BaAuAl3 (I4mm) / DFT-r2SCAN / atomic volume: 23.0 Å3/atom
monoclinic MgAg4Ga3 (C2/m) / DFT-r2SCAN / atomic volume: 17.2 Å3/atom
rhombohedral RbNaB2Cl8 (R-3m) / r²SCAN+rVV10 / atomic volume: 23.6 Å3/atom
monoclinic Cu5IrCl12 (C2/m) / r²SCAN+U+rVV10 / atomic volume: 20.7 Å3/atom